crystal, symmetry, system, method, remark, work function [eV]
MgSc3In2, -, "(110) film, about 8 Å thick", vdW-DF3-opt2, -, 4.1
RhPd5, Cmmm, "(100) surface, 7.7 Å film", PBEsol, -, 5.2
IrIn2O6(001), Pnnm, 13.1-Å-thick slab, optB88-vdW, -, 5.2
Rh5CuAl4(110), P4/mmm, 8.4-Å-thick slab, PBEsol, -, 4.9
HfCoAl(10-10), P-62m, 5.9-Å-thick slab, BLYP, -, 3.3
LaRuNiAs2(100), P4/nmm, 6.4-Å-thick slab, r2SCAN, -, 3.9
MgZrNi2(010), Amm2, 8.4-Å-thick slab, r2SCAN+rVV10, -, 3.8
V2Sn(110), I4/mmm, 6.9-Å-thick slab, r2SCAN, -, 4.5
Au5In, P2/m, "(110) surface, 11.4 Å film", PBEsol, "doubtful: the cells may differ in a second way, such as a distortion that only some of them made, so their differences needn't come from the stated change", 4.8
VPd2Au(11-20), R3m, 5.5-Å-thick slab, r2SCAN, doubtful, 4.4
TaIr(001), Pmma, 14.4-Å-thick slab, r2SCAN, -, 4.5
Au8Ag3In2(110), Cmmm, 7.0-Å-thick slab, PBEsol, -, 4.5